We ran r²SCAN on Y2Co2IrB6 in Cmmm and found that its density of states at the Fermi level is 0.38 per eV per atom.
When Y2Ni4RhSi3 in P-4m2 is calculated with r²SCAN, the Ni–Si nearest-neighbor distance is 2.27 angstrom, the Ni–Rh nearest-neighbor distance is 2.41 angstrom and the Y–Ni nearest-neighbor distance is 2.95 angstrom.
When Pr2Co2I in P63/mmc is calculated with r²SCAN+rVV10, the C11 is 99.0 GPa, the C12 is 50.2 GPa, the C13 is 30.1 GPa, the C33 is 107 GPa and the C44 is 27.4 GPa.
When Tb2Si2O7 (terbium disilicate) in P-1 is calculated with HSE06 (remark: 4f levels left out), the computed electronic band gap is 6.45 eV.